Calculated properties

With PET-OMAD-S (machine-learned potential), we obtain for zinc tin nitride (ZnSnN2) [Pm] an energy per atom referenced to the Pna21 atomic arrangement of 93.45 meV/atom.